DFT results

Within one-shot HSE06 on r²SCAN+rVV10 orbitals and geometries, a free-standing (-111) film of 10 cation layers cut from monoclinic (P21/c) Hf0.5Zr0.5O2 (Hf and Zr in alternate planes, bare) (remark: not checked against measurements; the k-mesh can miss a band edge) is found to have a bulk-based electron affinity of the surface with the higher vacuum level of 2.53 eV and a bulk-referenced electron affinity (lower-vacuum-level side) of 2.48 eV. Within one-shot HSE06 on r²SCAN+rVV10 orbitals and geometries, a free-standing ZrO2 slab (parent phase: monoclinic P21/c, orientation: (111), cation layers: 5) (1 NH3 adsorbed on each surface per 49 Å² cell) (remark: not checked against measurements; sensitive to the arrangement of H; the k-mesh can miss a band edge) is found to have an electron affinity (EA) based on the bulk conduction band edge, averaged over the top and bottom surfaces of 1.48 eV. polar o-HfO2 (010) (bulk Pmn2_1, free-standing slab, 8 cation layers) (Miller indices referred to a 3.4 × 5.1 × 3.8 Å cell, clean surface) was studied in one-shot HSE06 on r²SCAN+rVV10 orbitals and geometries (remark: not checked against measurements; it may have no barrier to the lower form; only metastable; the k-mesh can miss a band edge), where its electron affinity (EA) based on the bulk conduction band edge, averaged over the top and bottom surfaces equals 3.09 eV.